First-principles data

1. C6H15BrN3NaO3 (P31c): r²SCAN+rVV10 rms vibrational amplitude of sodium along a single axis at T = 298 K 0.136 Å, rms vibrational amplitude of carbon along a single axis at T = 298 K 0.123 Å, rms vibrational amplitude of oxygen along a single axis at T = 298 K 0.135 Å, rms vibrational amplitude of nitrogen along a single axis at T = 298 K 0.144 Å, rms vibrational amplitude of hydrogen along a single axis at T = 298 K 0.196 Å, rms vibrational amplitude of bromine along a single axis at T = 298 K 0.141 Å
2. half-Heusler CePdBi: r²SCAN+rVV10 rms vibrational amplitude of cerium along a single axis at T = 298 K 0.079 Å, rms vibrational amplitude of palladium along a single axis at T = 298 K 0.101 Å, rms vibrational amplitude of bismuth along a single axis at T = 298 K 0.080 Å
3. MnAlO(PO4) (P21/c): r²SCAN+U rms vibrational amplitude of manganese along a single axis at T = 298 K 0.090 Å, rms vibrational amplitude of aluminum along a single axis at T = 298 K 0.075 Å, rms vibrational amplitude of phosphorus along a single axis at T = 298 K 0.074 Å, rms vibrational amplitude of oxygen along a single axis at T = 298 K 0.098 Å
4. Li2Sn(OH)6·2H2O (P21/c): r²SCAN+rVV10 rms vibrational amplitude of lithium along a single axis at T = 298 K 0.120 Å, rms vibrational amplitude of tin along a single axis at T = 298 K 0.087 Å, rms vibrational amplitude of oxygen along a single axis at T = 298 K 0.111 Å, rms vibrational amplitude of hydrogen along a single axis at T = 298 K 0.156 Å
5. AlBS3 (Cmc21): r²SCAN+rVV10 rms vibrational amplitude of aluminum along a single axis at T = 298 K 0.085 Å, rms vibrational amplitude of boron along a single axis at T = 298 K 0.086 Å, rms vibrational amplitude of sulfur along a single axis at T = 298 K 0.082 Å
6. SrLaCoO4 (I4mm): r²SCAN+U rms vibrational amplitude of strontium along a single axis at T = 298 K 0.069 Å, rms vibrational amplitude of lanthanum along a single axis at T = 298 K 0.063 Å, rms vibrational amplitude of cobalt along a single axis at T = 298 K 0.052 Å, rms vibrational amplitude of oxygen along a single axis at T = 298 K 0.080 Å
7. GdCo3B2 (P6/mmm): r²SCAN rms vibrational amplitude of gadolinium along a single axis at T = 298 K 0.066 Å, rms vibrational amplitude of cobalt along a single axis at T = 298 K 0.059 Å, rms vibrational amplitude of boron along a single axis at T = 298 K 0.070 Å
8. Ba4Cu3SnO9 (Pm-3n): r²SCAN rms vibrational amplitude of barium along a single axis at T = 298 K 0.076 Å, rms vibrational amplitude of copper along a single axis at T = 298 K 0.070 Å, rms vibrational amplitude of tin along a single axis at T = 298 K 0.056 Å, rms vibrational amplitude of oxygen along a single axis at T = 298 K 0.090 Å
9. BaAgScTe3 (P21/m): r²SCAN+rVV10 rms vibrational amplitude of silver along a single axis at T = 298 K 0.140 Å, rms vibrational amplitude of barium along a single axis at T = 298 K 0.115 Å, rms vibrational amplitude of scandium along a single axis at T = 298 K 0.108 Å, rms vibrational amplitude of tellurium along a single axis at T = 298 K 0.107 Å
10. Ba4SrS5 (Immm): r²SCAN+rVV10 rms vibrational amplitude of barium along a single axis at T = 298 K 0.096 Å, rms vibrational amplitude of strontium along a single axis at T = 298 K 0.101 Å, rms vibrational amplitude of sulfur along a single axis at T = 298 K 0.102 Å
11. Sr3NiIrO6 (R-3c): r²SCAN+U rms vibrational amplitude of strontium along a single axis at T = 298 K 0.077 Å, rms vibrational amplitude of nickel along a single axis at T = 298 K 0.095 Å, rms vibrational amplitude of iridium along a single axis at T = 298 K 0.056 Å, rms vibrational amplitude of oxygen along a single axis at T = 298 K 0.087 Å
12. CaHfWO6 (P-31c): r²SCAN rms vibrational amplitude of calcium along a single axis at T = 298 K 0.089 Å, rms vibrational amplitude of hafnium along a single axis at T = 298 K 0.084 Å, rms vibrational amplitude of tungsten along a single axis at T = 298 K 0.074 Å, rms vibrational amplitude of oxygen along a single axis at T = 298 K 0.088 Å
13. Sr4HfO6 (R-3c): r²SCAN rms vibrational amplitude of strontium along a single axis at T = 298 K 0.086 Å, rms vibrational amplitude of hafnium along a single axis at T = 298 K 0.064 Å, rms vibrational amplitude of oxygen along a single axis at T = 298 K 0.092 Å
14. NbVO4 (P21/c): r²SCAN+U rms vibrational amplitude of niobium along a single axis at T = 298 K 0.060 Å, rms vibrational amplitude of vanadium along a single axis at T = 298 K 0.061 Å, rms vibrational amplitude of oxygen along a single axis at T = 298 K 0.071 Å
15. NaZnAs (P4/nmm): r²SCAN rms vibrational amplitude of sodium along a single axis at T = 298 K 0.138 Å, rms vibrational amplitude of zinc along a single axis at T = 298 K 0.112 Å, rms vibrational amplitude of arsenic along a single axis at T = 298 K 0.099 Å
16. Rb2Ni(SO4)2·6H2O (P21/c): r²SCAN+U rms vibrational amplitude of rubidium along a single axis at T = 298 K 0.164 Å, rms vibrational amplitude of nickel along a single axis at T = 298 K 0.120 Å, rms vibrational amplitude of hydrogen along a single axis at T = 298 K 0.184 Å, rms vibrational amplitude of sulfur along a single axis at T = 298 K 0.127 Å, rms vibrational amplitude of oxygen along a single axis at T = 298 K 0.155 Å
17. K2Pb(OH)6 (R-3): r²SCAN rms vibrational amplitude of potassium along a single axis at T = 298 K 0.143 Å, rms vibrational amplitude of lead along a single axis at T = 298 K 0.102 Å, rms vibrational amplitude of oxygen along a single axis at T = 298 K 0.131 Å, rms vibrational amplitude of hydrogen along a single axis at T = 298 K 0.168 Å
18. scheelite-type CaWO4: r²SCAN rms vibrational amplitude of calcium along a single axis at T = 298 K 0.084 Å, rms vibrational amplitude of tungsten along a single axis at T = 298 K 0.076 Å, rms vibrational amplitude of oxygen along a single axis at T = 298 K 0.097 Å
19. BiInTeO6 (P-31c): r²SCAN rms vibrational amplitude of bismuth along a single axis at T = 298 K 0.080 Å, rms vibrational amplitude of indium along a single axis at T = 298 K 0.077 Å, rms vibrational amplitude of tellurium along a single axis at T = 298 K 0.061 Å, rms vibrational amplitude of oxygen along a single axis at T = 298 K 0.089 Å
20. BaZn2O3 (Immm): r²SCAN rms vibrational amplitude of barium along a single axis at T = 298 K 0.087 Å, rms vibrational amplitude of zinc along a single axis at T = 298 K 0.079 Å, rms vibrational amplitude of oxygen along a single axis at T = 298 K 0.089 Å
21. BaNdInO4 (P21/c): r²SCAN rms vibrational amplitude of barium along a single axis at T = 298 K 0.094 Å, rms vibrational amplitude of neodymium along a single axis at T = 298 K 0.075 Å, rms vibrational amplitude of indium along a single axis at T = 298 K 0.068 Å, rms vibrational amplitude of oxygen along a single axis at T = 298 K 0.103 Å
22. GaNbO4 (C2/m): r²SCAN rms vibrational amplitude of gallium along a single axis at T = 298 K 0.067 Å, rms vibrational amplitude of niobium along a single axis at T = 298 K 0.060 Å, rms vibrational amplitude of oxygen along a single axis at T = 298 K 0.085 Å
23. Ag6GeO4(SeO4) (I41/amd): r²SCAN rms vibrational amplitude of silver along a single axis at T = 298 K 0.119 Å, rms vibrational amplitude of germanium along a single axis at T = 298 K 0.089 Å, rms vibrational amplitude of selenium along a single axis at T = 298 K 0.091 Å, rms vibrational amplitude of oxygen along a single axis at T = 298 K 0.123 Å
24. Sr2Ag(PO4)2 (C2/m): r²SCAN rms vibrational amplitude of silver along a single axis at T = 298 K 0.094 Å, rms vibrational amplitude of strontium along a single axis at T = 298 K 0.097 Å, rms vibrational amplitude of phosphorus along a single axis at T = 298 K 0.086 Å, rms vibrational amplitude of oxygen along a single axis at T = 298 K 0.110 Å
25. Cu3(OH)2F4 (P21/c): r²SCAN rms vibrational amplitude of copper along a single axis at T = 298 K 0.089 Å, rms vibrational amplitude of oxygen along a single axis at T = 298 K 0.090 Å, rms vibrational amplitude of hydrogen along a single axis at T = 298 K 0.147 Å, rms vibrational amplitude of fluorine along a single axis at T = 298 K 0.117 Å
26. BaYCuS3 (Cmcm): r²SCAN rms vibrational amplitude of barium along a single axis at T = 298 K 0.109 Å, rms vibrational amplitude of yttrium along a single axis at T = 298 K 0.085 Å, rms vibrational amplitude of copper along a single axis at T = 298 K 0.115 Å, rms vibrational amplitude of sulfur along a single axis at T = 298 K 0.091 Å
27. ScGeSbO6 (P42nm): r²SCAN rms vibrational amplitude of scandium along a single axis at T = 298 K 0.062 Å, rms vibrational amplitude of germanium along a single axis at T = 298 K 0.054 Å, rms vibrational amplitude of antimony along a single axis at T = 298 K 0.050 Å, rms vibrational amplitude of oxygen along a single axis at T = 298 K 0.070 Å
28. Li3BP2O8 (P-1): r²SCAN rms vibrational amplitude of lithium along a single axis at T = 298 K 0.127 Å, rms vibrational amplitude of boron along a single axis at T = 298 K 0.078 Å, rms vibrational amplitude of phosphorus along a single axis at T = 298 K 0.072 Å, rms vibrational amplitude of oxygen along a single axis at T = 298 K 0.093 Å
29. RbKCd2P2 (P-3m1): r²SCAN+rVV10 rms vibrational amplitude of rubidium along a single axis at T = 298 K 0.140 Å, rms vibrational amplitude of potassium along a single axis at T = 298 K 0.138 Å, rms vibrational amplitude of cadmium along a single axis at T = 298 K 0.113 Å, rms vibrational amplitude of phosphorus along a single axis at T = 298 K 0.130 Å
30. HfZr3O8 (P-1): r²SCAN rms vibrational amplitude of hafnium along a single axis at T = 298 K 0.053 Å, rms vibrational amplitude of zirconium along a single axis at T = 298 K 0.054 Å, rms vibrational amplitude of oxygen along a single axis at T = 298 K 0.072 Å
31. K2IrF6 (P-3m1): r²SCAN rms vibrational amplitude of potassium along a single axis at T = 298 K 0.148 Å, rms vibrational amplitude of iridium along a single axis at T = 298 K 0.111 Å, rms vibrational amplitude of fluorine along a single axis at T = 298 K 0.159 Å
32. K4Ru(NO2)6 (R-3): r²SCAN rms vibrational amplitude of potassium along a single axis at T = 298 K 0.154 Å, rms vibrational amplitude of ruthenium along a single axis at T = 298 K 0.105 Å, rms vibrational amplitude of nitrogen along a single axis at T = 298 K 0.122 Å, rms vibrational amplitude of oxygen along a single axis at T = 298 K 0.158 Å